DFT results

MACE-MPA-0 (machine-learned potential) run on tetragonal Fe2CoPt (space group P4mm) finished: lowest q = 0 optical phonon frequency ν_opt (minus sign if imaginary) = 44.20 1/cm
PBE+D3(BJ) run on hexagonal NbPI (space group P-6m2), on the lattice of NbPBr finished: lowest q = 0 optical phonon frequency ν_opt (minus sign if imaginary) = 47.90 1/cm